BaOsF6(11-20) slab [R-3], d_slab = 7.5 Å / AM05 / WF 4.84 eV
Hf3Pt2NiAl3 [P-62m] / MACE-MPA-0 (machine-learned potential) / lowest q = 0 optical phonon frequency ν_opt (minus sign if imaginary) 90.63 cm^-1
ordered ScTe0.5Se0.5 [P-6m2] / PBEsol / elastic Debye temperature θD 335.1 K
InSbO3 [R-3], isolated sheet, 2 monolayers / PBEsol+D3 / effective mass of electrons 1.62 m₀
PtNi5Se8 [I-4m2] / r²SCAN / unit-cell edge length a 7.096 Å / unit cell dimension c 10.04 Å
IrSbP(001) slab [P21/c], d_slab = 11.5 Å / rVV10 (remark: doubtful: it includes the strain energy of another functional's geometry) / surface energy σ 1.42 J/m^2
Sc3PdGa5 [P-62m], lead substituting for gallium (PbGa) (12-fold site), Pb doping level: 20% / HSE06 / near-Fermi-level density of states (DOS, window half-width ≈ 0.4 eV) 0.342 states/eV per atom
Sn2NiF6(10-10) slab [P-3], d_slab = 15.2 Å / HSE06 / computed band-gap energy 4.42 eV
Cu2B2S3Se [C2], platinum substituting for copper (PtCu), 1 out of 8 / LDA (remark: doubtful: it includes the strain energy of another functional's geometry) / ΔE_sub 1.49 eV
Ta5Mo4Ni [P4/mmm], (110) surface, 4.5 Å film / PBEsol / WF 4.59 eV
HgF2 [Fm-3m], (110) surface, 9.8 Å film / HSE06 / surface energy σ 0.41 J/m^2
Pt6Cu5Sb, (001) film, about 12 Å thick (on the ordered crystal's own axes), with Ag for the outermost Cu / HSE06 / WF 4.82 eV